Simulation summary

crystal  space group  theory  electron mass (at 6° from the normal to the ab plane) [m_e]  electron mass (at 14° from the normal to the ac plane) [m_e]
triclinic Bi2V3P6O24  P1  r2SCAN+U  10  40